r2SCAN+rVV10 gives rhombohedral FrIrF₆ in No. 148 an E_form of -2.16 eV/atom.
DFT (r2SCAN) gives trigonal NaSrScF₆ in No. 149 an E_form of -3.97 eV/atom.